| Compound | Space group | Theory | Result | lab value |
|---|---|---|---|---|
| Mo2P3 | P-6m2 | DFT-PBEsol | mean linear thermal expansion at 300 K in the full quasi-harmonic approximation by PBEsol 4.5 10⁻⁶/K; share of the other modes' expansion at 300 K that stiffening modes cancel, by PBEsol 1 % | - |
| Cu3Si5P8 | Pmm2 | DFT-PBEsol | mean linear thermal expansion at 300 K in the full quasi-harmonic approximation by PBEsol 4.5 10⁻⁶/K; share of the other modes' expansion at 300 K that stiffening modes cancel, by PBEsol 21 % | - |
| Zr2SnB2 | R-3m | DFT-PBEsol | mean linear thermal expansion at 300 K in the full quasi-harmonic approximation by PBEsol 7.4 10⁻⁶/K; share of the other modes' expansion at 300 K that stiffening modes cancel, by PBEsol 0.0 % | - |
| Dy3Hg2CdSn2 | Cmcm | DFT-PBEsol | mean linear thermal expansion at 300 K in the full quasi-harmonic approximation by PBEsol 16.6 10⁻⁶/K; share of the positive part of the expansion at 300 K that modes with a negative Grüneisen parameter cancel, by PBEsol 0.0 % | - |
| Tb2PbC | P63/mmc | DFT-PBEsol | mean linear thermal expansion at 300 K in the full quasi-harmonic approximation by PBEsol 9.5 10⁻⁶/K; share of the positive part of the expansion at 300 K that modes with a negative Grüneisen parameter cancel, by PBEsol 0.0 % | - |
| DyPdBi | F-43m | DFT-PBEsol | mean linear thermal expansion at 300 K in the full quasi-harmonic approximation by PBEsol 11.7 10⁻⁶/K; share of the other modes' expansion at 300 K that stiffening modes cancel, by PBEsol 0.0 % | - |
| Dy3Hg3Sn2 | Cmcm | DFT-PBEsol | mean linear thermal expansion at 300 K in the full quasi-harmonic approximation by PBEsol 17.0 10⁻⁶/K; share of the positive part of the expansion at 300 K that modes with a negative Grüneisen parameter cancel, by PBEsol 0.0 % | - |
| HfTi4Ta | P6/mmm | PBEsol, fully quasi-harmonic | mean linear thermal expansion at 300 K in the full quasi-harmonic approximation by PBEsol 7.8 10⁻⁶/K | - |
| Y3ZrC2H4 | P-3m1 | PBEsol, fully quasi-harmonic | mean linear thermal expansion at 300 K in the full quasi-harmonic approximation by PBEsol 11.4 10⁻⁶/K | - |
| delta-YH2 | - | PBEsol, fully quasi-harmonic | mean linear thermal expansion at 300 K in the full quasi-harmonic approximation by PBEsol 7.1 10⁻⁶/K | - |
| Y4Rh9Ge5 | R-3m | DFT-PBEsol | mean linear thermal expansion at 300 K in the full quasi-harmonic approximation by PBEsol 9.9 10⁻⁶/K; share of the other modes' expansion at 300 K that stiffening modes cancel, by PBEsol 0.0 % | - |
| NbBO4 | I41/amd | PBEsol, fully quasi-harmonic | mean linear thermal expansion at 300 K in the full quasi-harmonic approximation by PBEsol 3.3 10⁻⁶/K | - |
| Ti2Mo2SnC3 | P3m1 | PBEsol, fully quasi-harmonic | mean linear thermal expansion at 300 K in the full quasi-harmonic approximation by PBEsol 7.8 10⁻⁶/K | - |
| HfAuAl | F-43m | DFT-PBEsol | mean linear thermal expansion at 300 K in the full quasi-harmonic approximation by PBEsol 7.6 10⁻⁶/K; share of the positive part of the expansion at 300 K that modes with a negative Grüneisen parameter cancel, by PBEsol 0.0 % | - |
| Ni3Si7P10 | Cm | DFT-PBEsol | mean linear thermal expansion at 300 K in the full quasi-harmonic approximation by PBEsol 3.6 10⁻⁶/K; share of the other modes' expansion at 300 K that stiffening modes cancel, by PBEsol 32 % | - |
| PaB2 | P6/mmm | PBEsol, fully quasi-harmonic | mean linear thermal expansion at 300 K in the full quasi-harmonic approximation by PBEsol 5.5 10⁻⁶/K | - |
| AuCu3-type YTl3 | - | DFT-PBEsol | mean linear thermal expansion at 300 K in the full quasi-harmonic approximation by PBEsol 23.7 10⁻⁶/K; share of the other modes' expansion at 300 K that stiffening modes cancel, by PBEsol 0.0 %; mismatch with 21 × 10⁻⁶/K of the mean linear thermal expansion at 300 K by PBEsol 0.6 10⁻⁶/K | - |
| NaHoIn6 | Fm-3m | DFT-PBEsol | mean linear thermal expansion at 300 K in the full quasi-harmonic approximation by PBEsol 26.2 10⁻⁶/K; share of the positive part of the expansion at 300 K that modes with a negative Grüneisen parameter cancel, by PBEsol 0.0 %; adiabatic warming under pressure at 300 K by PBEsol 11.6 K/GPa | - |
| Ga3Si5P2 | Pmm2 | DFT-PBEsol | mean linear thermal expansion at 300 K in the full quasi-harmonic approximation by PBEsol 3.5 10⁻⁶/K; share of the other modes' expansion at 300 K that stiffening modes cancel, by PBEsol 37 % | - |
| Ba4Sb3 | I-43d | DFT-PBEsol | mean linear thermal expansion at 300 K in the full quasi-harmonic approximation by PBEsol 19.1 10⁻⁶/K; share of the other modes' expansion at 300 K that stiffening modes cancel, by PBEsol 0.0 % | - |
| Y2Au | Pnma | DFT-PBEsol | mean linear thermal expansion at 300 K in the full quasi-harmonic approximation by PBEsol 10.7 10⁻⁶/K; share of the other modes' expansion at 300 K that stiffening modes cancel, by PBEsol 0.0 % | - |
| TiTaB4 | Immm | PBEsol, fully quasi-harmonic | mean linear thermal expansion at 300 K in the full quasi-harmonic approximation by PBEsol 5.1 10⁻⁶/K | - |
| Y2Au2Cd | P4/mbm | DFT-PBEsol | mean linear thermal expansion at 300 K in the full quasi-harmonic approximation by PBEsol 14.6 10⁻⁶/K; share of the other modes' expansion at 300 K that stiffening modes cancel, by PBEsol 2 %; mismatch with 21 × 10⁻⁶/K of the mean linear thermal expansion at 300 K by PBEsol 7.6 10⁻⁶/K | - |
| orthorhombic Mo2NiB2 | - | DFT-PBEsol | mean linear thermal expansion at 300 K in the full quasi-harmonic approximation by PBEsol 6.0 10⁻⁶/K; share of the other modes' expansion at 300 K that stiffening modes cancel, by PBEsol 0.0 % | - |
| YCuSi | P63/mmc | PBEsol, fully quasi-harmonic | mean linear thermal expansion at 300 K in the full quasi-harmonic approximation by PBEsol 9.2 10⁻⁶/K | - |
| Nd2ThN3 | Immm | DFT-PBEsol | mean linear thermal expansion at 300 K in the full quasi-harmonic approximation by PBEsol 7.8 10⁻⁶/K; share of the other modes' expansion at 300 K that stiffening modes cancel, by PBEsol 0.0 % | - |
| YTh2S | R3m | PBEsol, fully quasi-harmonic | mean linear thermal expansion at 300 K in the full quasi-harmonic approximation by PBEsol 10.7 10⁻⁶/K | - |
| YPdP | P63/mmc | DFT-PBEsol | mean linear thermal expansion at 300 K in the full quasi-harmonic approximation by PBEsol 10.0 10⁻⁶/K; share of the positive part of the expansion at 300 K that modes with a negative Grüneisen parameter cancel, by PBEsol 2 % | - |
| NbOs3 | P63/mmc | PBEsol, fully quasi-harmonic | mean linear thermal expansion at 300 K in the full quasi-harmonic approximation by PBEsol 7.2 10⁻⁶/K | - |
| ScHfNi2H6 | Amm2 | PBEsol, fully quasi-harmonic | mean linear thermal expansion at 300 K in the full quasi-harmonic approximation by PBEsol 9.8 10⁻⁶/K | - |
| MnWO4 | P2/c | DFT-PBEsol | mean linear thermal expansion at 300 K in the full quasi-harmonic approximation by PBEsol 9.0 10⁻⁶/K; share of the other modes' expansion at 300 K that stiffening modes cancel, by PBEsol 0.0 %; thermal pressure coefficient from 300 to 1000 K by PBEsol 3.72 MPa/K | linear thermal expansion coefficient 7.7 10⁻⁶/K |
| La2NiGa10 | I4/mmm | DFT-PBEsol | mean linear thermal expansion at 300 K in the full quasi-harmonic approximation by PBEsol 16.1 10⁻⁶/K; share of the other modes' expansion at 300 K that stiffening modes cancel, by PBEsol 0.0 %; product of the bulk modulus at 0 K and the squared mean linear expansion at 300 K by PBEsol 17.8 J/(m³ K²) | - |